crystal, symmetry, case, functional, workfunction [eV]
HgBi2, P-3m1, "(0001) slab, 10.7 Å thick layer", v2-sregTM, 4.3